First-principles data

We ran HSE on Pb substituting for Ir in Ir2S3 (Pbcn) (1 in 16) and found that its calculated widest gap near the Fermi level is 1.096 eV and its calculated gap between filled and empty levels is 0.000 eV.
When Cu substituting for Cd in CdGe2O5 (P-1) (1 in 4) is calculated with LDA (remark: doubtful), the calculated widest gap near the Fermi level is 0.899 eV.
When CaGe2O5 (Pbam) is calculated with r2SCAN0, the calculated widest gap near the Fermi level is 5.956 eV and the calculated gap between filled and empty levels is 5.956 eV.
We ran optB86b-vdW on Pt replacing Li (Pt(Li)) in LiNbO₂ (P6₃/mmc) (site fraction 1/8) and found that its calculated widest gap near the Fermi level is 1.414 eV and its calculated gap between filled and empty levels is 0.000 eV.